Calculated properties

1. Zr<sub>2</sub>Al<sub>2</sub>O<sub>7</sub> with an amorphous structure, reaction Zr-O + H2 → Zr-H + H-O of one molecule with one Zr-O bond, at one representative 2.17 Å Zr–O bond, attacked Zr coordinated by 7 O, leaving O by 1 Al and 2 Zr at 97° and 107° to that bond: PBE0-D3(BJ) on r²SCAN+rVV10 geometries (remark: barely checked against measurements; a learned potential made the glass; other bonds change too; probably about 0.2 eV too low, to judge by coupled cluster on molecules; the search is unsure in glasses with a metal; the attacked bond doesn't fully break) E<sub>TS</sub> (vs. free gas + empty glass) 2.16 eV, barrier to reaction from the molecule's energetically most favourable state beside the bond 1.72 eV
2. amorphous Hf2Si2O5N2, reaction Si-N + HBr → Si-Br + H-N of one molecule with one Si-N bond, at one 1.78 Å bond picked for a low transition state, with the attacked Si bonded to 2 O and 2 N, and the leaving N to 1 Si and 3 Hf at angles of 98°, 112° and 136° to the bond: r²SCAN on r²SCAN+rVV10 geometries (remark: barely checked against measurements; a learned potential made the glass; other bonds change too; probably about 0.2 eV too low, to judge by coupled cluster on molecules; the search is unsure in glasses with a metal; the highest of 2 saddles; a higher saddle may lie on the way) E<sub>TS</sub> (vs. free gas + empty glass) 2.39 eV
3. HfSiO<sub>4</sub> with an amorphous structure, reaction Hf-O + H2S → Hf-SH + H-O of one molecule with one Hf-O bond, attack on Hf bonded to 6 O, cleaving one typical 2.06 Å bond to O that links 3 Hf, at 111° and 115° to that bond: r²SCAN+rVV10 (remark: barely checked against measurements; a learned potential made the glass; other bonds change too; probably about 0.2 eV too low, to judge by coupled cluster on molecules; the search is unsure in glasses with a metal; the attacked bond doesn't fully break) E<sub>TS</sub> (vs. free gas + empty glass) 1.46 eV, barrier to reaction from the molecule's energetically most favourable state beside the bond 0.68 eV
4. hydroxylated monoclinic ZrO<sub>2</sub>(-111) with 2.3 singly coordinated (terminal) OH, 2.3 bridging OH and 2.3 H<sub>2</sub>O per nm², reaction O-H* + AlMe2(OiPr) → O-AlMe(OiPr)* + CH4 (first ligand exchange), in-plane supercell area 1.33 nm²: rev-vdW-DF2//r²SCAN+rVV10 (remark: r2SCAN+rVV10 missed its lab check on barriers) saddle-point energy relative to the separated reactants -1.50 eV, E<sub>b</sub>,rev referenced to the adsorbed products 2.30 eV
5. borosilicate glass with four B to 15 Si (modelled as Si30B8O72), reaction Si-O + H2 → Si-H + H-O of one molecule with one Si-O bond, lowest found in a search over such bonds: r²SCAN+rVV10 (remark: barely checked against measurements; the glass is a bond-switching model; probably about 0.2 eV too low, to judge by coupled cluster on molecules) E<sub>TS</sub> (vs. free gas + empty glass) 2.11 eV
6. BPSG oxide with atomic ratios B/Si = 3/14 and P/Si = 2/14 (simulation cell Si<sub>28</sub>B<sub>6</sub>P<sub>4</sub>O<sub>75</sub>), reaction P=O + H2 → P(H)-OH of one molecule with one P=O bond, lowest located in a site search for this bond type: rev-vdW-DF2 on r²SCAN+rVV10 geometries (remark: barely checked against measurements; the glass is a bond-switching model; probably about 0.2 eV too low, to judge by coupled cluster on molecules) E<sub>TS</sub> (vs. free gas + empty glass) 1.41 eV
7. silicon-rich hydrogenated amorphous silicon nitride (SiN:H) with 13% H (modelled as Si52N56H16), reaction Si-H + NH3 → Si-NH2 + H2 of one molecule with one Si-H bond, at one 1.49 Å bond picked for a low product, with the attacked Si bonded to 1 H, 2 N and 1 Si, and the leaving H to 1 Si: rev-vdW-DF2 on r²SCAN+rVV10 geometries (remark: barely checked against measurements; the glass is a bond-switching model; probably about 0.2 eV too low, to judge by coupled cluster on molecules) E<sub>TS</sub> (vs. free gas + empty glass) 0.76 eV, barrier to reaction from the molecule's energetically most favourable state beside the bond 1.20 eV
8. α-cristobalite SiO2(101) with 4.9 NH2 per nm², etch step (*O)3SiF + HCl(g) → (*O)2SiClF + *OH (HCl breaking the Si-O back bond), 1.63 nm² cell: RPBE//r²SCAN+rVV10 (remark: r2SCAN+rVV10 missed its lab check on barriers; the surface is metastable, as it has a lower form) relative TS energy (separated reactants = 0) 1.48 eV, reverse activation barrier 0.38 eV